First-principles data

According to r²SCAN+rVV10, Mg2In2S5 [P-3m1] has a pressure derivative of the band gap of 55.6 meV/GPa, a calculated slope of Eg versus the natural logarithm of volume of -2.30 eV, a calculated hydrostatic deformation potential of the lowest direct gap (dE/d ln V) of -2.30 eV and a modulus of hydrostatic compression of 41.3 GPa. According to r²SCAN+U, CoAsO4 [#109] has a pressure derivative of the band gap of 20.3 meV/GPa, a calculated slope of Eg versus the natural logarithm of volume of -4.91 eV, a calculated hydrostatic deformation potential of the lowest direct gap (dE/d ln V) of -3.44 eV and a modulus of hydrostatic compression of 242 GPa. At the r2SCAN level, Ga2Al2GeO8 [C2/m] shows a pressure derivative of the band gap of 48.2 meV/GPa, a calculated slope of Eg versus the natural logarithm of volume of -8.29 eV, a calculated hydrostatic deformation potential of the lowest direct gap (dE/d ln V) of -8.55 eV and a modulus of hydrostatic compression of 172 GPa. According to r²SCAN+rVV10, BCl3 (boron(III) chloride) [#176] has a pressure derivative of the band gap of -234 meV/GPa, a calculated slope of Eg versus the natural logarithm of volume of 1.89 eV, a calculated hydrostatic deformation potential of the lowest direct gap (dE/d ln V) of 0.82 eV and a modulus of hydrostatic compression of 8.1 GPa. At the r²SCAN+rVV10 level, Cd(H2PO4)2·2H2O [#14] shows a pressure derivative of the band gap of 84.2 meV/GPa, a calculated slope of Eg versus the natural logarithm of volume of -3.07 eV, a calculated hydrostatic deformation potential of the lowest direct gap (dE/d ln V) of -3.07 eV and a modulus of hydrostatic compression of 36.4 GPa. At the r²SCAN+U level, CrBiF6 [#148] shows a pressure derivative of the band gap of -15.1 meV/GPa, a calculated slope of Eg versus the natural logarithm of volume of 0.26 eV, a calculated hydrostatic deformation potential of the lowest direct gap (dE/d ln V) of -0.46 eV, a relative change in magnetic moment per unit volumetric strain, (dM/M)/(dV/V) of 0.00 and a modulus of hydrostatic compression of 17.3 GPa. At the r²SCAN+U level, Sr2FeScO5 [Cmc21] shows a pressure derivative of the band gap of -7.8 meV/GPa, a calculated slope of Eg versus the natural logarithm of volume of 0.84 eV, a calculated hydrostatic deformation potential of the lowest direct gap (dE/d ln V) of 0.84 eV, a relative change in magnetic moment per unit volumetric strain, (dM/M)/(dV/V) of 0.04 and a modulus of hydrostatic compression of 108 GPa. According to r²SCAN+rVV10, C10H8B2N4F4 [C2/m] has a pressure derivative of the band gap of -125 meV/GPa, a calculated slope of Eg versus the natural logarithm of volume of 1.78 eV, a calculated hydrostatic deformation potential of the lowest direct gap (dE/d ln V) of 1.78 eV and a modulus of hydrostatic compression of 14.2 GPa.